Calculated properties

* Co(0001)/C40-type TaSi2(11−21) interface: r2SCAN+rVV10 metal–substrate distance 1.83 Å
* Sc(0001)/wurtzite-type AlN(11−20) interface: r2SCAN+rVV10 metal–substrate distance 1.92 Å
* Os(0001)/Zr-ended orthorhombic perovskite-type SrZrO3(010) interface: r2SCAN+rVV10 metal–substrate distance 2.15 Å
* Pd(111)/monoclinic tungsten trioxide-type WO3(010) interface: r2SCAN+rVV10 metal–substrate distance 1.74 Å
* Pt3Sn(111) on ZrSiO4(100) (zircon structure): r2SCAN+rVV10 metal–substrate distance 2.00 Å
* Pt3Sn(111) on GaPO4(01−12) (berlinite structure): r2SCAN+rVV10 metal–substrate distance 2.19 Å
* Cd(0001)/TiO2(100) (rutile type) interface: r2SCAN+rVV10 metal–substrate distance 2.64 Å
* Ta(110)/Al-ended γ-LiAlO2-type LiAlO2(101) interface: r2SCAN+rVV10 metal–substrate distance 1.94 Å
* Ag(001)/X1 oxyorthosilicate-type La2SiO5(100) interface: r2SCAN+rVV10 metal–substrate distance 2.52 Å
* Re(0001)/sinoite-type Si2N2O(010) interface: r2SCAN+rVV10 metal–substrate distance 1.88 Å
* Ti(0001)/Ta-ended TaN(10−12) (tungsten carbide type) interface: r2SCAN+rVV10 metal–substrate distance 1.95 Å
* Rh(001)/In2O3(110) (bixbyite type) interface: r2SCAN+rVV10 metal–substrate distance 1.57 Å